Relaxed structures from a DFT study of SiI2OH adsorbed on Si-terminated Mo5Si3(110)

They can include metastable forms and reference structures, such as a clean host or a free molecule. Learned potentials proposed many of the starting structures, and made any amorphous part.

A slab (HI2Mo30OSi25), relaxed in rev-vdW-DF2 with the first 21 atoms held:
59
Lattice="10.0396 0 0 -0.743 10.012 0 0 0 22.5" pbc="T T F"
Si 9.141 0.834 6
Si 7.344 2.503 6
Si 5.547 4.172 6
Si 3.75 5.84 6
Si 1.953 7.509 6
Si 0.156 9.178 6
Mo 6.842 0.161 7.01
Mo 1.4 1.508 7.01
Mo 3.248 3.498 7.01
Mo 7.846 4.845 7.01
Mo -0.346 6.835 7.01
Mo 4.251 8.183 7.01
Si 4.121 0.834 7.129
Si 0.527 4.172 7.129
Si 6.973 7.509 7.129
Mo 8.93 2.409 8.058
Mo 5.758 2.597 8.058
Mo 5.335 5.746 8.058
Mo 2.164 5.935 8.058
Mo 1.741 9.083 8.058
Mo 8.61 9.272 8.058
Mo 5.009 0.019 9.427
Si 0.772 0.833 9.379
Si 7.477 0.826 9.378
Mo 3.242 1.659 9.427
Mo 1.41 3.355 9.424
Si 3.864 4.182 9.378
Si 7.232 4.184 9.376
Si 0.273 7.501 9.401
Si 3.623 7.509 9.377
Mo 6.094 8.329 9.422
Mo -0.353 4.999 9.451
Mo 7.864 6.691 9.452
Mo 8.933 2.433 10.723
Mo 5.754 2.599 10.704
Mo 5.357 5.755 10.723
Mo 1.76 9.109 10.707
Mo 2.127 5.947 10.752
Mo 8.628 9.23 10.751
Mo 6.856 0.158 11.732
Mo 1.422 1.548 11.72
Mo 3.242 3.505 11.733
Mo 4.301 8.21 11.713
Si 4.131 0.845 11.842
Si 0.533 4.158 11.818
Si 6.968 7.512 11.82
Mo 7.817 4.82 11.85
Mo -0.304 6.864 11.904
Si 9.162 0.848 12.733
Si 3.766 5.862 12.734
Si 7.325 2.462 12.758
Si 5.508 4.153 12.766
Si 2.046 7.6 12.768
Si 0.232 9.258 12.787
O -0.444 6.467 14.13
Si 8.266 5.38 14.213
H -0.341 7.208 14.758
I 6.627 6.718 15.591
I 9.097 3.593 15.79

A slab (HI2Mo30OSi25), relaxed in rev-vdW-DF2 with the first 21 atoms held:
59
Lattice="10.0396 0 0 -0.743 10.012 0 0 0 22.5" pbc="T T F"
Si 9.141 0.834 6
Si 7.344 2.503 6
Si 5.547 4.172 6
Si 3.75 5.84 6
Si 1.953 7.509 6
Si 0.156 9.178 6
Mo 6.842 0.161 7.01
Mo 1.4 1.508 7.01
Mo 3.248 3.498 7.01
Mo 7.846 4.845 7.01
Mo -0.346 6.835 7.01
Mo 4.251 8.183 7.01
Si 4.121 0.834 7.129
Si 0.527 4.172 7.129
Si 6.973 7.509 7.129
Mo 8.93 2.409 8.058
Mo 5.758 2.597 8.058
Mo 5.335 5.746 8.058
Mo 2.164 5.935 8.058
Mo 1.741 9.083 8.058
Mo 8.61 9.272 8.058
Mo 5.008 0.009 9.387
Si 0.779 0.835 9.382
Si 7.475 0.843 9.373
Mo 3.231 1.659 9.437
Si 3.869 4.164 9.39
Si 7.224 4.173 9.382
Mo 7.861 6.683 9.432
Si 0.272 7.506 9.392
Si 3.613 7.502 9.371
Mo 6.083 8.332 9.388
Mo 1.415 3.346 9.467
Mo -0.361 4.998 9.466
Mo 5.748 2.597 10.732
Mo 5.345 5.742 10.725
Mo 1.738 9.092 10.74
Mo 8.608 9.264 10.729
Mo 8.954 2.436 10.763
Mo 2.135 5.91 10.753
Mo 6.849 0.168 11.703
Si 4.213 0.751 11.739
Si 6.887 7.589 11.737
Mo 4.258 8.184 11.694
Mo 1.411 1.482 11.816
Mo 3.255 3.481 11.842
Mo 7.814 4.858 11.818
Mo -0.375 6.843 11.842
Si 0.522 4.173 11.869
Si 9.122 0.83 12.788
Si 7.338 2.485 12.787
Si 5.54 4.166 12.778
Si 3.763 5.868 12.758
Si 1.979 7.526 12.781
Si 0.141 9.173 12.78
I 2.65 2.153 14.261
I 8.399 6.119 14.275
Si 0.49 4.13 14.433
H 1.748 6.062 14.777
O 1.525 5.187 15.172

A slab (HI2Mo30OSi25), relaxed in rev-vdW-DF2 with the first 21 atoms held:
59
Lattice="10.0396 0 0 -0.743 10.012 0 0 0 22.5" pbc="T T F"
Si 9.141 0.834 6
Si 7.344 2.503 6
Si 5.547 4.172 6
Si 3.75 5.84 6
Si 1.953 7.509 6
Si 0.156 9.178 6
Mo 6.842 0.161 7.01
Mo 1.4 1.508 7.01
Mo 3.248 3.498 7.01
Mo 7.846 4.845 7.01
Mo -0.346 6.835 7.01
Mo 4.251 8.183 7.01
Si 4.121 0.834 7.129
Si 0.527 4.172 7.129
Si 6.973 7.509 7.129
Mo 8.93 2.409 8.058
Mo 5.758 2.597 8.058
Mo 5.335 5.746 8.058
Mo 2.164 5.935 8.058
Mo 1.741 9.083 8.058
Mo 8.61 9.272 8.058
Mo 5 0.009 9.422
Si 0.771 0.835 9.38
Si 7.465 0.836 9.374
Mo 3.236 1.652 9.422
Mo 1.407 3.352 9.425
Si 3.877 4.173 9.378
Si 7.232 4.188 9.412
Si 0.263 7.494 9.395
Si 3.631 7.502 9.378
Mo 6.09 8.322 9.424
Mo -0.361 4.992 9.451
Mo 7.856 6.681 9.456
Mo 8.924 2.442 10.736
Mo 5.746 2.586 10.694
Mo 5.38 5.74 10.749
Mo 2.135 5.92 10.718
Mo 1.736 9.082 10.712
Mo 8.597 9.246 10.727
Mo 6.818 0.102 11.712
Mo 1.403 1.537 11.732
Mo 3.207 3.476 11.72
Mo 4.272 8.18 11.725
Si 4.114 0.829 11.824
Si 0.518 4.181 11.825
Si 6.985 7.494 11.829
Mo 7.828 4.782 11.95
Mo -0.317 6.896 11.917
Si 9.128 0.835 12.718
Si 7.27 2.388 12.744
Si 3.746 5.824 12.726
Si 2.018 7.514 12.743
Si 5.468 4.105 12.762
Si 0.186 9.259 12.76
Si 9.437 6.975 14.368
I 8.257 4.645 14.84
O 0.664 7.001 15.446
I 7.714 8.468 15.524
H 0.452 7.208 16.373

A slab (HI2Mo30OSi25), relaxed in rev-vdW-DF2 with the first 21 atoms held:
59
Lattice="10.0396 0 0 -0.743 10.012 0 0 0 22.5" pbc="T T F"
Si 9.141 0.834 6
Si 7.344 2.503 6
Si 5.547 4.172 6
Si 3.75 5.84 6
Si 1.953 7.509 6
Si 0.156 9.178 6
Mo 6.842 0.161 7.01
Mo 1.4 1.508 7.01
Mo 3.248 3.498 7.01
Mo 7.846 4.845 7.01
Mo -0.346 6.835 7.01
Mo 4.251 8.183 7.01
Si 4.121 0.834 7.129
Si 0.527 4.172 7.129
Si 6.973 7.509 7.129
Mo 8.93 2.409 8.058
Mo 5.758 2.597 8.058
Mo 5.335 5.746 8.058
Mo 2.164 5.935 8.058
Mo 1.741 9.083 8.058
Mo 8.61 9.272 8.058
Mo 5.002 0.011 9.423
Si 0.766 0.84 9.379
Si 7.471 0.836 9.378
Mo 3.233 1.649 9.423
Mo 1.404 3.352 9.424
Si 3.876 4.168 9.374
Si 7.233 4.188 9.412
Mo 7.856 6.685 9.447
Si 0.266 7.493 9.389
Si 3.629 7.505 9.378
Mo 6.09 8.326 9.424
Mo -0.365 4.99 9.458
Mo 8.918 2.454 10.748
Mo 5.749 2.582 10.693
Mo 5.365 5.743 10.74
Mo 2.14 5.918 10.72
Mo 1.742 9.077 10.712
Mo 8.599 9.244 10.723
Mo 6.825 0.122 11.72
Mo 1.389 1.521 11.73
Mo 3.19 3.472 11.711
Mo 4.278 8.187 11.728
Si 4.113 0.827 11.827
Si 0.514 4.176 11.831
Si 6.979 7.504 11.819
Mo -0.287 6.862 11.895
Mo 7.782 4.826 11.951
Si 9.125 0.831 12.73
Si 5.436 4.084 12.741
Si 3.745 5.824 12.721
Si 0.157 9.234 12.746
Si 7.284 2.424 12.766
Si 2.029 7.539 12.758
Si -0.125 6.445 14.32
I 7.587 5.299 14.847
O 0.924 5.316 14.944
H 1.015 5.261 15.91
I -0.071 8.32 16.056

A slab (HI2Mo30OSi25), relaxed in rev-vdW-DF2 with the first 21 atoms held:
59
Lattice="10.0396 0 0 -0.743 10.012 0 0 0 22.5" pbc="T T F"
Si 9.141 0.834 6
Si 7.344 2.503 6
Si 5.547 4.172 6
Si 3.75 5.84 6
Si 1.953 7.509 6
Si 0.156 9.178 6
Mo 6.842 0.161 7.01
Mo 1.4 1.508 7.01
Mo 3.248 3.498 7.01
Mo 7.846 4.845 7.01
Mo -0.346 6.835 7.01
Mo 4.251 8.183 7.01
Si 4.121 0.834 7.129
Si 0.527 4.172 7.129
Si 6.973 7.509 7.129
Mo 8.93 2.409 8.058
Mo 5.758 2.597 8.058
Mo 5.335 5.746 8.058
Mo 2.164 5.935 8.058
Mo 1.741 9.083 8.058
Mo 8.61 9.272 8.058
Mo 5 0.012 9.434
Si 0.777 0.836 9.376
Si 7.452 0.842 9.385
Mo 3.239 1.645 9.425
Mo 1.416 3.358 9.416
Si 3.888 4.17 9.378
Si 7.214 4.17 9.4
Mo -0.361 4.991 9.425
Mo 7.856 6.686 9.422
Si 0.266 7.502 9.408
Si 3.635 7.499 9.383
Mo 6.09 8.326 9.423
Mo 8.949 2.42 10.718
Mo 2.133 5.929 10.722
Mo 1.752 9.089 10.731
Mo 8.605 9.254 10.721
Mo 5.726 2.574 10.773
Mo 5.344 5.755 10.759
Mo 6.847 0.148 11.74
Mo 1.405 1.512 11.727
Mo 3.214 3.49 11.715
Mo 4.248 8.183 11.738
Si 4.117 0.836 11.849
Si 0.544 4.152 11.8
Mo 7.813 4.801 11.815
Si 6.951 7.522 11.782
Mo -0.331 6.862 11.864
Si 3.695 5.831 12.74
Si 9.145 0.827 12.751
Si 7.389 2.473 12.752
Si 5.541 4.156 12.846
Si 1.965 7.503 12.775
Si 0.149 9.202 12.772
Si 8.735 5.797 13.942
H 7.204 7.223 14.795
O 7.88 6.6 15.117
I 5.254 3.665 15.316
I 0.171 4.392 15.397
